At the HSE06 level, SnH4 in #15 shows a calculated Eg (direct) of 6.23 eV, a calculated band gap including spin-orbit coupling of 5.82 eV and a calculated minimum direct band gap with spin-orbit coupling of 6.22 eV.

According to HSE06, SrGeV2O8 in #147 has a calculated Eg (direct) of 4.90 eV and a calculated band gap including spin-orbit coupling of 4.81 eV.

At the r2SCAN+rVV10 level, DyO2H2Cl in #11 (remark: 4f levels left out) shows a calculated Eg (direct) of 5.28 eV.

At the r2SCAN+U level, MoO5S in #2 shows a calculated Eg (direct) of 1.58 eV.

At the HSE06 level, MnNa2KS4 in #121 shows a calculated Eg (direct) of 1.84 eV.

According to HSE06, C6H7IO3 in #4 has a calculated Eg (direct) of 3.58 eV, a calculated band gap including spin-orbit coupling of 3.51 eV and a calculated minimum direct band gap with spin-orbit coupling of 3.51 eV.

At the HSE06 level, InK3As2 in #72 shows a calculated Eg (direct) of 1.30 eV and a calculated band gap including spin-orbit coupling of 1.28 eV.

At the HSE06 level, Sc2EuO4 in #227 shows a calculated Eg (direct) of 1.82 eV.

According to r²SCAN, Ruddlesden–Popper Ta2CaLi2O7 in #62 has a calculated Eg (direct) of 3.52 eV and a calculated band gap including spin-orbit coupling of 3.48 eV.

At the GW (G0W0 from r2SCAN) level, ScSrSi4N7 in #186 shows a calculated Eg (direct) of 5.10 eV, a renormalisation factor Z at the valence-band maximum of 0.79, a QP weight at the CBM of 0.83, a calculated band gap including spin-orbit coupling of 4.98 eV and a calculated minimum direct band gap with spin-orbit coupling of 5.10 eV.

At the HSE06 level, Ga2GeSe6 in C2/c shows a calculated Eg (direct) of 2.40 eV and a calculated band gap including spin-orbit coupling of 2.34 eV.

At the HSE06 level, IrNa2H7 in #15 shows a calculated Eg (direct) of 4.94 eV, a calculated band gap including spin-orbit coupling of 4.58 eV and a calculated minimum direct band gap with spin-orbit coupling of 4.79 eV.

At the HSE06 level, KTlH2F4 in #97 shows a calculated Eg (direct) of 6.48 eV, a calculated band gap including spin-orbit coupling of 5.47 eV and a calculated minimum direct band gap with spin-orbit coupling of 5.80 eV.

At the HSE06 level, NbNi2BO6 in #62 shows a calculated Eg (direct) of 4.41 eV.

According to r²SCAN, Cs3TeO3F3 in R3 has a calculated Eg (direct) of 3.65 eV and a calculated band gap including spin-orbit coupling of 3.66 eV.

According to HSE06, IrKCs2O6 in #225 has a calculated Eg (direct) of 1.56 eV, a calculated band gap including spin-orbit coupling of 1.48 eV and a calculated minimum direct band gap with spin-orbit coupling of 1.49 eV.